formula, space group, case, functional, remark, result, measured
orthorhombic BaCaZnP₂, No. 36, -, PBEsol, -, wavenumber of the lowest-lying optical phonon at the Brillouin zone centre (negative if imaginary) 67.28 1/cm, -
orthorhombic ordered ZnSe₀.₇₅Te₀.₂₅, No. 25, "Br_{Te} center, site fraction 1/4", SevenNet-l3i5+D3(BJ) (machine-learned potential), -, substitutional energy -0.47 eV, -
tetragonal Nb₅Te₄, No. 87, -, r²SCAN, -, second-order elastic constant C33 104.4 GPa; second-order elastic constant C44 61.93 GPa; VRH Poisson's ratio 0.285; vL (polycrystal) 4.195 km/s; transverse wave speed cT in a polycrystalline solid 2.301 km/s; θD from the mean sound velocity 271.7 K, -
tetragonal Ag₂CuVTe₄, No. 111, "neutral Cu_{Ag} center, 32-atom host supercell, chemical potentials taken from the elemental phases", r2SCAN+SOC, doubtful: it includes the strain energy of another functional's geometry, defect formation energy -0.16 eV, -
tetragonal Sc₅CoNi₄, No. 123, -, MACE-MPA-0 (machine-learned potential), -, volume 15.8 A^3/atom, -
tetragonal Y₂Sn₃Sb, No. 141, "neutral Neᵢ center, 24-atom host supercell, chemical potentials taken from the elemental phases", PBEsol, -, defect formation energy 3.24 eV, -
orthorhombic Ti₃In, No. 59, "(100) surface plane, 11.8 Å thick", PBEsol, -, density of states within about 0.2 eV of the Fermi energy 1.238 states/eV per atom, -
tetragonal iron trigallide, No. 136, "Ta_{Ga} center (2-fold site), site fraction 1/24", r²SCAN, -, calculated highest occupied to lowest unoccupied eigenvalue gap 0.015 eV, -
monoclinic ordered Mg₀.₂₅Cd₀.₅Zn₀.₂₅O, No. 8, "neutral V_{Cd} center (site 4 of 4), 32-atom host supercell, chemical potentials taken from the elemental phases", vdW-DF2, doubtful: it includes the strain energy of another functional's geometry, defect formation energy 4.26 eV, -
famatinite Cu₃SbS₄, No. 121, "Cd_{Sb} center, site fraction 1/4", optB88-vdW, doubtful: it includes the strain energy of another functional's geometry, substitutional energy -0.36 eV, -
monoclinic NaH₄AsO₅, No. 11, "Mo_{As} center, site fraction 1/4", r²SCAN, doubtful, calculated largest spacing between adjacent energy levels near the Fermi level 2.782 eV, -
rhombohedral Sc₃InO₆, No. 148, "Pb_{Sc} center (site 1 of 2), site fraction 1/12", r²SCAN, -, a 5.478 Å; c 15.18 Å; average distance from the dopant site to its 6 nearest neighbors 2.307 Å; change in average atomic volume 2.732 %, -
trigonal ordered In₀.₈₇₅Al₀.₁₂₅N, No. 156, "neutral V_{In} center (site 3 of 7), 48-atom supercell", PBEsol+SOC, -, net magnetic moment of the simulation cell (spin only) 3.001 Bohr magnetons; maximum local spin moment 0.528 Bohr magnetons; max. abs. orbital moment on a single atom 0.002 Bohr magnetons, -
hexagonal lead sulfide, No. 194, -, HSE06, -, calculated energy band gap 0.16 eV, PbS (Fm-3m): band gap = 0.41 eV (direct)
tetragonal RhNi₄Al₅, No. 123, "(110) surface plane, 4.1 Å thick", r2SCAN+rVV10, -, density of states within about 0.2 eV of the Fermi energy 0.676 states/eV per atom, -
Hf4CN, I41md, "O substituting for N, 1 in 6", MACE-MPA-0 (machine-learned potential), -, substitutional energy -1.75 eV, -